First-principles data

## hexagonal boron nitride, C_B–Si_B center, at the measured lattice, charge +1, spin 1/2, about C1 symmetry, nucleus: B with 3 N at 1.41 to 1.51 Å, 2.62 Å from the atom with the most spin
r2SCAN on HSE06 geometries results
¹¹B quadrupolar coupling constant CQ: 3.55 MHz
net spin within the atom's Voronoi cell: 0.004 electrons